Computed values

compound, symmetry, case, method, remark, result
Al4Ca, I4/mmm, "vacancies created by randomly removing Al atoms, 6.0 per 100 lattice sites, or 8% of the Al sites", LDA on PBEsol geometries, "the lattice partly rebuilt itself on relaxing; a cell changed shape, which a film might not allow", density of states at the Fermi level 0.33 states/(eV atom)
MoSi2, I4/mmm, "free-standing 0.8 nm diameter [100] nanowire, 12 atoms per repeat, as Mo4Si8", PBEsol + non-self-consistent spin-orbit coupling on rescaled r²SCAN geometries, -, density of states at the Fermi level 0.739 states/(eV atom)
Mo3Si, Pm-3n, "antisite disorder, long-range order parameter 0.89, where 1 is ordered and 0 random", LDA on PBEsol geometries, -, density of states at the Fermi level 0.52 states/(eV atom); E − E_perfect per atom 0.072 eV atom⁻¹
Os, P63/mmc, "free-standing [2-1-10] nanowire (d = 1.23 nm), 23 atoms per repeat", PBEsol + non-self-consistent spin-orbit coupling on rescaled r²SCAN geometries, "functionals differ widely on its moments; its moments gain little, and may vanish with more k-points", density of states at the Fermi level 0.996 states/(eV atom)
TiAl, P4/mmm, "randomly placed Al vacancies, 5.9 per 100 lattice sites, or 12% of the Al sites", LDA on PBEsol geometries, -, density of states at the Fermi level 0.99 states/(eV atom)
CoSi2, Fm-3m, "freestanding 0.51-nm-thick (111)-oriented thin film, 5 atomic layers, both faces Si-terminated and cut 1.53 Å above the next Si layer", PBEsol on rescaled r²SCAN geometries, -, density of states at the Fermi level 0.620 states/(eV atom)
Al2Y, Fd-3m, "anti-site disordering, long-range order parameter 0.01, where 1 is ordered and 0 random", DFT-PBEsol, "the lattice partly rebuilt itself on relaxing; a cell changed shape, which a film might not allow", density of states at the Fermi level 0.61 states/(eV atom); E − E_perfect per atom 0.272 eV atom⁻¹
WSi2, I4/mmm, "freestanding 0.59-nm-thick (101)-oriented thin film, 6 atomic layers, both faces Si-terminated and cut 0.99 Å above the next W layer", PBEsol + non-self-consistent spin-orbit coupling on rescaled r²SCAN geometries, -, density of states at the Fermi level 0.759 states/(eV atom)